Formula  Case  Method  Ionization energy [eV]
MoTe$_{2}$  2D sheet  PBE  4.80